DFT results

tetragonal Na$_2$Li$_3$B$_5$O$_{10}$ in I-4; r²SCAN; net magnetic moment μ: 0.00 μB per atom
rhombohedral U$_3$PN$_4$ in R-3m; r²SCAN; largest local moment: 0.90 Bohr magnetons; μ_0M_s: 0.29 T; abs(P(E$_F$)): 100 %; ferromagnetic stabilization energy relative to the lowest competing magnetic order: 13 meV per magnetic atom
Gd2O2Se in P-3m1; r²SCAN; largest local moment: 6.86 Bohr magnetons; μ_0M_s: 0.00 T; ferromagnetic stabilization energy relative to the lowest competing magnetic order: -5 meV per magnetic atom
orthorhombic HB$_2$O$_2$ in Fdd2; GGA-PBE; calculated minimum direct energy gap: 4.42 eV
tetragonal CuTiCl$_6$ in P-42$_1$m; r2SCAN+U+rVV10 (remark: the magnetic order is undecided); net magnetic moment μ: 0.12 μB per atom
orthorhombic Lu$_2$HfO$_5$ in Cmcm; r²SCAN; net magnetic moment μ: 0.00 μB per atom
double perovskite calcium orthotellurate; GGA-PBE; mean atomic volume: 13.4 Å³ per atom
Na2Nb3B10 in P6/mmm; GGA-PBE; formation energy: -0.45 eV atom⁻¹
V2Ni4Pt3Sn in C2/m; GGA-PBE; formation energy: -0.32 eV atom⁻¹
monoclinic NaCd$_2$Sb$_5$O$_{14}$ in C2; r²SCAN; calculated minimum direct energy gap: 1.51 eV
betaII-lithium zinc silicate; r²SCAN; mass density: 3.54 g/cm^3; decomposition energy ΔE$_d$ (compound minus competing phases): -36 meV atom⁻¹; atomization energy per atom: 5.08 eV atom⁻¹
monoclinic vanadium dioxide in P2$_1$/c; r2SCAN+U+rVV10; mass density: 4.68 g/cm^3; decomposition energy ΔE$_d$ (compound minus competing phases): -23 meV atom⁻¹ [measured: density = 4.65 g/cm³]